Computed values

r²SCAN+rVV10 and r²SCAN run on Bi₃AsS₃ (P2₁/m) finished: Tr(ε∞)/3 = 24.09
r²SCAN+rVV10 and r²SCAN run on C₁₂H₈CdN₂O₄S (P4̄2₁m) finished: Tr(ε∞)/3 = 2.88
r²SCAN+rVV10 and r²SCAN run on silicon monosulfide (Cmc2₁) finished: Tr(ε∞)/3 = 7.10
r2SCAN run on skutterudite iridium triphosphide (Im3̄) finished: Tr(ε∞)/3 = 12.78
r2SCAN run on BaLaMgNbO₆ (F4̄3m) finished: Tr(ε∞)/3 = 4.66
r2SCAN run on yttrium oxyfluoride (P2₁/c) finished: Tr(ε∞)/3 = 3.10, orientationally averaged static dielectric constant ε(0) = 9.8, average polar phonon energy = 66 meV, average phonon energy = 37 meV
r2SCAN run on CuPtPS₂ (Cmc2₁) finished: Tr(ε∞)/3 = 17.58
r2SCAN run on MgNbVO₆ (P4₂nm) finished: Tr(ε∞)/3 = 7.17
r²SCAN+rVV10 and r²SCAN run on ScInSe₂ (R3̄m) finished: Tr(ε∞)/3 = 10.81
r²SCAN+rVV10 and r²SCAN run on Cu₂CrS₄ (P4̄2m) finished: Tr(ε∞)/3 = 7.89
r²SCAN+rVV10 and r²SCAN run on AsP₅ (Cm) finished: Tr(ε∞)/3 = 11.85
r2SCAN run on magnesium dimolybdate (P2₁) finished: Tr(ε∞)/3 = 2.98